Computed values

When Na2MgIrO4 in P2/m is calculated with DFT-r2SCAN, the mean atoms-in-molecules (AIM) basin volume for Na is 7.6 Å3, the mean atoms-in-molecules (AIM) basin volume for Mg is 4.6 Å3, the mean atoms-in-molecules (AIM) basin volume for Ir is 12.8 Å3 and the mean atoms-in-molecules (AIM) basin volume for O is 13.4 Å3.
When Li2U3V2O15 in I41/amd is calculated with DFT-r2SCAN, the mean atoms-in-molecules (AIM) basin volume for Li is 3.6 Å3, the mean atoms-in-molecules (AIM) basin volume for U is 14.8 Å3, the mean atoms-in-molecules (AIM) basin volume for V is 7.6 Å3 and the mean atoms-in-molecules (AIM) basin volume for O is 17.4 Å3.
We ran r²SCAN+SOC on CaBi2O6Te in R3, No. 146 and found that its VB spin splitting is 0.00 meV and its conduction-band spin splitting Δc is 510 meV.
We ran DFT-r2SCAN on HfYLa2N4 in P2/m, No. 10 and found that its spectral reflectance R(λ) at 450 nm is 24 %, its spectral reflectance R(λ) at 550 nm is 22 %, its spectral reflectance R(λ) at 633 nm is 17 % and its spectral reflectance R(λ) at 650 nm is 15 %.
We ran DFT-r2SCAN on CrIn2TeO8 in Cmmm, No. 65 and found that its C44 is 50.3 GPa, its C55 is 129 GPa and its C66 is 31.8 GPa.
When FeNaK3Cl6 in C2/m, No. 12 is calculated with r²SCAN+U+rVV10 (remark: elastically unstable), the ρ_calc is 2.20 g/cm^3. Measurements on FeNaK3Cl6 (rinneite, R-3c) find a density of 2.347 g/cm³.
When Ag3Na4RbF12 in Im-3, No. 204 is calculated with DFT-HSE06, the largest magnitude of the magnetisation integrated over one Ag-centred atomic sphere is 0.41 μ_B.
We ran DFT-r2SCAN on Hf2ZrN in Pnna and found that its Bader partial charge averaged over Hf sites is 0.58 e, its Bader partial charge averaged over Zr sites is 0.83 e and its Bader partial charge averaged over N sites is -1.99 e.
When Ba2CuMoO6 in C2/m is calculated with DFT-r2SCAN, the C44 is 24.9 GPa, the C55 is 45.4 GPa, the C66 is 51.8 GPa, the C15 is 5.2 GPa, the C25 is -5.0 GPa and the C35 is 2.6 GPa.
When MnSmCsSe3 in Cmcm, No. 63 is calculated with r²SCAN+rVV10, the maximum sphere-projected spin moment ms without 4f moments is 4.14 μ_B.
We ran DFT-r2SCAN on AlPd2Y2 in C2/c, No. 15 and found that its formation enthalpy is -0.89 eV atom⁻¹.
We ran DFT-r2SCAN on FeNi8Pt2 in C2/m and found that its magnitude of ms(Fe) with SOC is 3.18 μ_B, its magnitude of ms(Ni) with SOC is 0.81 μ_B, its magnitude of ms(Pt) with SOC is 0.30 μ_B and its net spin magnetisation including spin-orbit coupling is 9.61 μB per formula unit.
When La2FeIr4Ge3 in P-4m2 is calculated with DFT-r2SCAN, the mean atoms-in-molecules (AIM) basin volume for La is 20.1 Å3, the mean atoms-in-molecules (AIM) basin volume for Fe is 12.2 Å3, the mean atoms-in-molecules (AIM) basin volume for Ir is 22.2 Å3 and the mean atoms-in-molecules (AIM) basin volume for Ge is 14.7 Å3.
We ran DFT-r2SCAN on USiSe in I4/mmm and found that its maximum ρλ over the transport axes is 190 ×10⁻¹⁶ Ω m² and its transport spin polarisation is -82 %.
When CaV2O6 in P-31m is calculated with DFT-r2SCAN, the in-plane (ab) electron effective mass is 2.2 m_0.
We ran DFT-r2SCAN on SnGa4Ag3Ba2 in P-4m2, No. 115 and found that its bulk modulus K is 55 GPa.